reaction producing ScF$_{2}$(OOH)(H$_{2}$O) plus Sc(OH)$_{2}$(NH$_{2}$)(H$_{2}$O) from Sc(OH)$_{2}$(NHScF$_{2}$(H$_{2}$O))(H$_{2}$O) and H$_{2}$O$_{2}$ in aqueous medium, non-ionized species at 1 mol·L⁻¹ in pure water, solvent not modeled explicitly
functional: ωB97M-V/SMD//B3LYP-D4
remark: checked against only a few measurements
Gibbs energy of reaction at 25 °C: -63.2 kJ/mol
electronic energy of reaction: -56.8 kJ/mol

Si(OH)$_{3}$(SiH$_{2}$CH$_{3}$) + H$_{2}$O$_{2}$ → Si(OH)$_{3}$(OSiH$_{2}$CH$_{3}$) + H$_{2}$O (in water), non-ionized species at 1 mol·L⁻¹ in pure water, solvent not modeled explicitly
functional: ωB97M-V/C-PCM//B3LYP-D4
remark: checked against only a few measurements
Gibbs energy of reaction at 25 °C: -561.1 kJ/mol

the aqueous reaction S(O)2(OH)(OOH) + Si(OH)3(GeH3) → H2SO4 + Si(OH)3(OGeH3), undissociated molecules at 1 mol/L in pure water, no explicit solvent
functional: DLPNO-CCSD(T)/CBS//B3LYP-D4 plus ωB97M-V/SMD solvation
remark: checked against only a few measurements
Gibbs energy of reaction at 25 °C: -497.0 kJ/mol

HF + Al(OH)$_{2}$(AsH$_{2}$)(H$_{2}$O) → AsH$_{3}$ + AlF(OH)$_{2}$(H$_{2}$O) (in water), non-ionized species at 1 mol·L⁻¹ in pure water, solvent not modeled explicitly
functional: LC-ωPBE-D3(BJ)/SMD//B3LYP-D4
remark: checked against only a few measurements; the continuum hydrates HF too weakly
Gibbs energy of reaction at 25 °C: -134.8 kJ/mol

HBr + Cd(OH)(SH)(H$_{2}$O)$_{2}$ → H$_{2}$S + CdBr(OH)(H$_{2}$O)$_{2}$ (in water), non-ionized species at 1 mol·L⁻¹ in pure water, solvent not modeled explicitly
functional: ωB97M-V/SMD//B3LYP-D4
remark: checked against only a few measurements
Gibbs energy of reaction at 25 °C: -65.8 kJ/mol
electronic energy of reaction: -70.3 kJ/mol

H$_{2}$O + GeF$_{3}$(NH$_{2}$) → NH$_{3}$ + GeF$_{3}$(OH) (in water), non-ionized species at 1 mol·L⁻¹ in pure water, solvent not modeled explicitly
functional: PBE0-D3(BJ)/SMD//B3LYP-D4
remark: checked against only a few measurements
Gibbs energy of reaction at 25 °C: -1.3 kJ/mol

reaction H2O2 + Ge(OH)3(NHGeH3) → Ge(OH)3(OOH) + GeH3(NH2) in aqueous solution, undissociated species, c = 1 mol/L, pure H2O as implicit solvent only
functional: DLPNO-CCSD(T)/CBS//B3LYP-D4 plus ωB97M-V/SMD solvation
remark: checked against only a few measurements
Gibbs energy of reaction at 25 °C: 6.8 kJ/mol

NH$_{2}$OH + GeH(GeH$_{3}$)$_{3}$ → Ge(GeH$_{3}$)$_{3}$(ONH$_{2}$) + H$_{2}$ (in water), non-ionized species at 1 mol·L⁻¹ in pure water, solvent not modeled explicitly
functional: DLPNO-CCSD(T)/CBS//B3LYP-D4 plus ωB97M-V/SMD solvation
remark: checked against only a few measurements
Gibbs energy of reaction at 25 °C: 15.3 kJ/mol

HOCl + GeH$_{2}$(OH)(SiH$_{3}$) → HCl + GeH$_{2}$(OH)(OSiH$_{3}$) (in water), non-ionized species at 1 mol·L⁻¹ in pure water, solvent not modeled explicitly
functional: LC-ωPBE-D3(BJ)/SMD//B3LYP-D4
remark: checked against only a few measurements
Gibbs energy of reaction at 25 °C: -363.7 kJ/mol

step [SiH$_{2}$(OH)(BH$_{3}$)]⁻ + NH$_{2}$OH → [BH$_{4}$]⁻ + SiH$_{2}$(OH)(ONH$_{2}$) in aqueous medium, non-ionized species at 1 mol·L⁻¹ in pure water, solvent not modeled explicitly
functional: PBE0-D3(BJ)/SMD//B3LYP-D4
remark: checked against only a few measurements; continuum solvation is poor at so high a charge
Gibbs energy of reaction at 25 °C: -75.2 kJ/mol

CH$_{3}$C(O)OOH + Si(OH)(CH$_{3}$)(OSiH$_{3}$)$_{2}$ → CH$_{3}$COOH + Si(OH)(OCH$_{3}$)(OSiH$_{3}$)$_{2}$ (in water), non-ionized species at 1 mol·L⁻¹ in pure water, solvent not modeled explicitly
functional: ωB97M-V/SMD//B3LYP-D4
remark: checked against only a few measurements
Gibbs energy of reaction at 25 °C: -325.6 kJ/mol
electronic energy of reaction: -337.2 kJ/mol

CH$_{3}$C(O)OOH + SiH$_{3}$(OH) → CH$_{3}$COOH + SiH$_{2}$(OH)$_{2}$ (in water), non-ionized species at 1 mol·L⁻¹ in pure water, solvent not modeled explicitly
functional: ωB97M-V/SMD//B3LYP-D4
remark: checked against only a few measurements
Gibbs energy of reaction at 25 °C: -445.0 kJ/mol
electronic energy of reaction: -453.6 kJ/mol